DFT results

According to DFT (PBEsol), Fe6Ni3Si2Ge [Imm2] has a net magnetic moment of 1.14 μB per atom.

According to DFT (r2SCAN), orthorhombic AlB2N3 [No. 44] (ε_[010] = -1.5%, uniaxial) has a lattice constant a of 2.723 Å, a lattice constant b of 8.053 Å, a lattice constant c of 3.939 Å, a density of 3.484 g/cm³, a mean distance to the nearest neighbour of 1.605 Å and a shortest distance from Al to its first shell of neighbours of 1.817 Å.

According to DFT (LDA), orthorhombic ZnSbSe [No. 31] has a density of states within about 0.2 eV of the Fermi level of 0.313 states/eV per atom.

At the PBEsol+DMFT level, tetragonal MnFe2Pt [No. 139] (remark: not the ground state) shows a largest lasting moment of a d shell in the paramagnet of 3.277 μB and a largest instantaneous moment of a d shell of 3.511 μB.

According to BEEF-vdW, MgHgZn2Se4 [P3m1] has an elastic Debye temperature of 206.5 K.

At the hybrid DFT (HSE06) level, cubic Al [No. 225] (ε_[111] = -3.6%, uniaxial) shows a computed band gap of 0.00 eV. Experimentally, unstrained Al (Fm-3m) has a band gap of 0 eV (a metal, no gap).

According to DFT (PBEsol), double perovskite NaLa2TaO6 has a computed band gap of 4.01 eV.

At the DFT (PBEsol) level, hexagonal CoB [No. 194] (cell parameters taken from PtB) (remark: without LO-TO splitting) shows a highest zone-center phonon frequency of 764 cm⁻¹.

According to PET-OMAD-S (machine-learned potential), CsVP2 [Fd-3m] has a bulk modulus of 45 GPa.

At the DFT (PBEsol) level, orthorhombic TaNb2AsSb2 [No. 44] shows a computed band gap of 0.00 eV.

At the hybrid DFT (HSE06) level, Na2CdI4 [Cmmm] shows a computed band gap of 3.42 eV.

According to DSH, monoclinic KSbO2 [No. 15] has a computed band gap of 4.07 eV.

According to DFT (r2SCAN), monoclinic Ba2CaSnTe4 [No. 10] has a volume of 38.2 Å³ per atom.

According to r2SCAN+rVV10, trigonal NbSnSSe3 [No. 156] has a formation energy of -0.70 eV per atom.

According to DFT (PBEsol), orthorhombic Ba4In2AlGaO10 [No. 44] has a formation energy of -2.44 eV per atom.

At the DFT (r2SCAN) level, tetragonal K2AlGaTe4 [No. 121] shows a volume of 32.7 Å³ per atom.

At the DFT (PBEsol) level, trigonal HfNb5C3N3 [No. 156] shows a lowest optical phonon at the zone centre (negative if imaginary) of 72.83 cm⁻¹, a resistivity from phonons at 300 K (in the basal plane) of 51.45 μΩ cm, a resistivity from phonons at 300 K (along c) of 47.94 μΩ cm, an electron-phonon coupling constant λ of 0.419 and an electrons' mean free path at 300 K of 4.735 nm.

According to DFT (PBEsol), tetragonal Ni6Ga4AlSi [No. 139] has a density of states within about 0.4 eV of the Fermi level of 0.402 states/eV per atom, a shear modulus (Hill average) of 53.74 GPa, a Young's modulus (Hill average) of 146.7 GPa, an elastic constant C11 of 285.2 GPa, an elastic constant C12 of 92.39 GPa and an elastic constant C13 of 168.3 GPa.

At the DFT (PBEsol) level, tetragonal HfZn2Si [No. 123] shows an elastic Debye temperature of 371.1 K.

At the r2SCAN+D3(BJ) level, monoclinic Lu3ScC2Cl4 [No. 6] (remark: doubtful) shows a hole mass (harmonic mean over directions) of 0.979 m_e.

According to M05-2X, orthorhombic SmYO2Br2 [No. 74] ((001) biaxial strain, ε = +1%) has a largest spin moment on one atom of 4.938 μB.

According to DFT (PBEsol), orthorhombic Ca8N2Sb2TeSe [No. 38] (remark: without LO-TO splitting) has a highest zone-center phonon frequency of 469 cm⁻¹.

According to DFT (r2SCAN), orthorhombic SrHfO3 [No. 63] ((001) biaxial strain, ε = +3%) has a lowest optical phonon at the zone centre (negative if imaginary) of 21.68 cm⁻¹, a mean electronic relative permittivity of 4.016 and a long-wavelength refractive index (mean over directions) of 2.004.

At the DFT (PBEsol) level, tetragonal CuInGa4Se8 [No. 111] shows a computed band gap of 0.37 eV.

According to PET-OMAD-S (machine-learned potential), cubic Ba2YSbO6 [No. 225] (cell parameters taken from Ba2ScSbO6) has a lowest optical phonon at the zone centre (negative if imaginary) of -74.55 cm⁻¹.

According to HSE12s, hexagonal Ta2NbSn3Se6 [No. 189] (remark: doubtful: the k-mesh, or the interpolation on it, may be too coarse) has a density of states within about 0.4 eV of the Fermi level of 0.350 states/eV per atom.

According to vdW-DF, tetragonal LuScTi4Co6 [No. 139] has a density of states within about 0.4 eV of the Fermi level of 0.943 states/eV per atom, a spin polarisation near the Fermi level of 6.28 % and a largest spin moment on one atom of 0.655 μB.

According to PBEsol+SOC, Fe2Pt [Cmmm] has a net magnetic moment of 1.87 μB per atom.

According to hybrid DFT (HSE06), tetragonal NbRe4 [No. 139] has a density of states within about 0.2 eV of the Fermi level of 0.746 states/eV per atom.

According to mBEEF, orthorhombic Hf6Mn3NiIr2 [No. 71] (remark: doubtful: it includes the strain energy of another functional's geometry) has a formation energy of -0.54 eV per atom.

At the DFT (PBEsol) level, tetragonal BaCdAsH [No. 129] shows a lowest optical phonon at the zone centre (negative if imaginary) of 65.02 cm⁻¹.

At the SevenNet-l3i5 (machine-learned potential) level, tetragonal LaPd2GeSi [No. 107] shows a formation energy of -0.91 eV per atom.